transition-state theory on r²SCAN-D4//PBE0-D3(BJ) run on the gas-phase reaction Hf(OtBu)4 + H2S → Hf(OtBu)3(SH) + tBuOH (remark: not checked against measurements; the saddle lies below the separated products; the barrier from the reactants' complex may be much higher) finished: log10 of the pseudo-first-order rate coefficient (s⁻¹) at 200 °C under 100 Pa of the co-reactant = 0.1, log10 of the pseudo-first-order rate coefficient (s⁻¹) at 300 °C under 100 Pa of the co-reactant = 0.1, log10 of the pseudo-first-order rate coefficient (s⁻¹) at 400 °C under 100 Pa of the co-reactant = 0.1
transition-state theory on ωB97M-V//PBE0-D3(BJ) run on gas-phase reaction SiH2I2 + H2O → SiHI2(OH) + H2 (remark: not checked against measurements; the barrier from the reactants' complex may be much higher) finished: log10 of the pseudo-first-order rate coefficient (s⁻¹) at 200 °C under 100 Pa of the co-reactant = -12.4, log10 of the pseudo-first-order rate coefficient (s⁻¹) at 300 °C under 100 Pa of the co-reactant = -9.7, log10 of the pseudo-first-order rate coefficient (s⁻¹) at 400 °C under 100 Pa of the co-reactant = -7.8